Simulation summary

With PBE, we obtain for CuZn with 6% V substituted for Zn an anti-phase boundary (APB) energy on the primary slip plane of 92 mJ/m², an APB energy on the cross-slip plane of 39 mJ/m² and a lattice parameter change on solute addition of 0.173 %.